With PBEsol+DMFT, we obtain for CoRhHfSc (#216) a largest lasting moment of a d shell in the paramagnet of 0.484 μB and a largest instantaneous moment of a d shell of 1.486 μB.

With PBEsol, we obtain for CrWNb₂C₂ (#99) a density of states within about 0.4 eV of the Fermi level of 0.511 states/eV per atom.

With HSE06, we obtain for BiHgNaF₆ (#143) a calculated widest gap near the Fermi level of 4.745 eV and a calculated gap between filled and empty levels of 4.745 eV.

Calculations on a (1 1 0)-oriented RuMoNb₃ surface (#63) (8.7 Å thick film) with PBEsol yield a surface energy of 2.94 J/m2.

Calculations on the (110) surface of PdAgZn2 (Fm-3m) (8.7 Å film) with rev-vdW-DF2 yield a calculated band gap of 0.00 eV.

Calculations on a (1 0 0)-oriented Ru₂Cr surface (#62) (10.3 Å thick film) with TM yield a work function of 4.50 eV.

Calculations on a neutral H interstitial in Zr5SnSb2 (C2/c) (32-atom cell) with r2SCAN yield a largest shift of a host atom of 0.230 Å.

With r2SCAN+SOC, we obtain for a (1 1 0)-oriented Al₂AuSc₃ surface (#123) (9.6 Å thick film) a density of states within about 0.2 eV of the Fermi level of 0.759 states/eV per atom.

With r2SCAN, we obtain for Zn2SeO3 (Pn-3m) a density of states within about 0.4 eV of the Fermi level of 0.802 states/eV per atom.

With HISS, we obtain for a (1 0 0)-oriented AgSrTeF surface (#129) (6.4 Å thick film) a calculated smallest direct gap of 1.368 eV.

Calculations on Ta3Nb2Te4 (Cm) with PBEsol yield a mean distance from Nb to its 7 nearest neighbours of 2.871 Å and a mean distance from Ta to its 7 nearest neighbours of 2.830 Å.

With r2SCAN, we obtain for vanadium incorporated on the Ru sublattice in marcasite-type ruthenium dinitride (substituted fraction x = 1/8) a density of states within about 0.4 eV of the Fermi level of 0.508 states/eV per atom, a spin polarisation near the Fermi level of 7.56 %, a net spin moment of the cell of 1.386 μB and a largest spin moment on one atom of 1.199 μB.

Calculations on Cu incorporated on the W sublattice (Cu_W) in β-tungsten diphosphide (substituted fraction x = 1/12) with HSE12s yield a density of states within about 0.4 eV of the Fermi level of 0.129 states/eV per atom.

With LDA, we obtain for a neutral Ru antisite on the La site (Ru_La) in Ru₂LaSrSi₂ (#99) (supercell of 24 atoms) a density of states within about 0.4 eV of the Fermi level of 0.756 states/eV per atom.

Calculations on Ga incorporated on the B sublattice (Ga_B) in Co₂₁Mn₂B₆ (#225) (substituted fraction x = 1/6) with r2SCAN+rVV10 (remark: doubtful: it includes the strain energy of another functional's geometry) yield a substitution energy of 2.40 eV.

Calculations on a neutral Al interstitial in Ga6AlPAs6 (R3m) (42-atom cell, from the pure elements) with PBEsol+D3 (remark: doubtful: it includes the strain energy of another functional's geometry) yield a formation energy of 2.92 eV.

With PBEsol, we obtain for Sn₄Sc₈S₁₅N (#139) a lattice constant a of 10.35 Å and a lattice constant c of 10.45 Å.

With r2SCAN, we obtain for a neutral Si vacancy (V_Si) in NbCaSi₂O₇ (#5) (supercell of 33 atoms) a density of states within about 0.4 eV of the Fermi level of 0.320 states/eV per atom.

With vdW-DF3-opt2, we obtain for the (100) surface of AgPbSeF (P4/nmm) (8.2 Å film) (remark: doubtful: it includes the strain energy of another functional's geometry) a surface energy of 0.55 J/m2.

Calculations on Sn incorporated on the Rh sublattice (Sn_Rh) in a sheet of RhSbS₃ (substituted fraction x = 1/8) with PET-OMat-S (machine-learned potential) yield a substitution energy of 0.37 eV.

Calculations on Sn₂NiAuPd (#156) with PBEsol yield a lowest optical phonon at the zone centre (negative if imaginary) of 23.20 cm⁻¹.

Calculations on Ga incorporated on the Au sublattice (Ga_Au) (6-fold site) in Sn₂InAu₇Sb₂ (#69) (substituted fraction x = 1/14) with r2SCAN yield a lattice constant a of 5.850 Å, a lattice constant b of 5.839 Å, a lattice constant c of 32.44 Å, a mean distance from the doped site to its 6 nearest neighbours of 2.858 Å and a change in volume per atom of -0.028 %.

Calculations on a neutral Pb vacancy (V_Pb) in PbZr₂O₂ (#139) (supercell of 25 atoms) with r2SCAN yield a mean outward shift of the defect site's first shell of neighbours of -0.046 Å and a largest shift of a host atom of 0.147 Å.

With r2SCAN+D3(BJ), we obtain for ordered SnS₁.₅Te₀.₅ (#26) a calculated band gap of 0.00 eV.